Computed values

According to r2SCAN, a (110)-oriented AlGaNi₂ surface (Fm3̄m, No. 225) (film 6.1 angstroms in thickness) has an average nearest-neighbour interatomic distance of 2.437 Å, a separation of the film's two opposite outermost atomic planes of 4.321 Å and a closest atom–atom distance of 2.384 Å.